Simulation summary

Q: What does rev-vdW-DF2 give for orthorhombic Sn4 Ta3 Zr3 (No. 38) (remark: doubtful: it includes the strain energy of another functional's geometry)?
A: The formation energy from the elements is -0.13 eV atom⁻¹.

Q: What does BLYP give for tetragonal Al3 Co1 Ni1 Rh1 (No. 99) (remark: doubtful: it includes the strain energy of another functional's geometry)?
A: The formation energy from the elements is -0.70 eV atom⁻¹.